Computed values

[HSE06 ΔSCF on r2SCAN+rVV10 geometries] bare β-Si3N4(0001), O atom (bonded to O, and to N of the surface) of intact adsorbed O2, coverage 0.67 per nm² (remark: not checked against measurements; the surface is metastable, as it has a lower form; at best metastable, as a reacted form is lower; less sure, as electrons probably drifted into a level that the hole pulls down): core-level O 1s binding-energy shift (relative to O bonded to 2 H in gaseous H2O) = -0.06 eV
[DFT (r2SCAN)] O vacancy holding one H in amorphous In-Ga oxide (In:Ga = 1:5), q = -1, d(H–Ga) = 1.58 Å, 2.19 Å, d_min(H···O) = 2.62 Å (remark: a learned potential made the glass; this method's wavenumbers just missed their lab check): highest harmonic wavenumber of H = 1771 cm-1, Bader charge of H = -0.45 e
[HSE06 on r2SCAN geometries] amorphous InGaZnO4 cooled from the melt at 270 K/ps, In atom (neighbours O at 2.10, 2.13, 2.15 and 2.17 Å; nearest metal Zn at 3.15 Å; 1.93 Å from the defect) with the most spin in its sphere at an O vacancy (charge +1; the missing O was bonded to 2 In, 1 Ga and 1 Zn; nearest metals In at 1.9 Å, Zn at 2.3 Å, In at 2.8 Å, Ga at 3.3 Å and Ga at 3.4 Å) (remark: a learned potential made the glass; it may ionize in a larger cell; this form is never the stable one in HSE06): net s spin on the atom (in its PAW sphere) = 0.170 electrons, net p spin on the atom (in its PAW sphere) = 0.077 electrons, net d spin on the atom (in its PAW sphere) = 0.007 electrons
[scalar-relativistic r2SCAN] an isolated pair of neutral Te and Xe atoms, lowest electronic state found, the interaction energy over the bare nuclei's repulsion (remark: not checked against measurements): screening function (2.4 Å apart) = 0.000111, screening function (2.6 Å apart) = 6.92e-05, screening function (2.8 Å apart) = 5.97e-05, screening function (3 Å apart) = 3.37e-05, screening function (3.25 Å apart) = 1.32e-05, screening function (3.5 Å apart) = 3.64e-06
[r2SCAN+rVV10] bare ZrN(100), etch step Cl2(g) → 2 Cl (each on 1 Zr) (Cl2 breaking its Cl-Cl bond), 1.36 nm² cell (remark: not checked against measurements; no saddle was found): activation barrier (from the start of the path) = 0.00 eV
[TASK on r2SCAN geometries] tetragonal SnO2 (P42/mnm) with 3.12% of the O atoms replaced by Cl (1.7×10²¹ cm⁻³), periodic neutral dopants on C2v sites, pristine r2SCAN cell, no SOC (remark: not checked against measurements; another form is close in energy, and other methods may prefer it): number of free electrons per dopant = 1
[r2SCAN+rVV10] dried amorphous SiO2, with strained, exposed Si and 1.4 free OH per nm², O atom (bonded to C and Hf, and to Si of the surface; O-C 1.43 Å, O-Hf 2.09 Å, O-surface Si 1.85 Å) of intact adsorbed Hf(OMe)4, coverage 0.69 per nm² (remark: one small patch, and a learned potential made the glass; the surface is metastable, as it has a lower form; at best metastable, as a reacted form is lower): height above the adsorbate-free surface's top heavy atom = 0.8 Å
[r2SCAN+rVV10] h-BN, nitrogen-site bromine: unpaired electrons (charge +2) = 0.0, unpaired electrons (charge +1) = 1, unpaired electrons (charge 0) = 0.0, unpaired electrons (charge -2) = 0.0, local moment on the Br atom (charge +1, in its PAW sphere) = 0.12 μB